{"formula": "half-Heusler TiNiSn", "sg": "F-43m", "xc": "r2SCAN meta-GGA", "net magnetic moment [μB per atom]": 0.00}
{"formula": "NiPd3", "sg": "Pm-3m", "xc": "r2SCAN meta-GGA", "bulk modulus [GPa]": 187}